First-principles data

Compound, Space group, Theory, Mean atomic volume [Å³ per atom]
BeZn2Se3, P3m1, PET-OMat-S (machine-learned potential), 21.5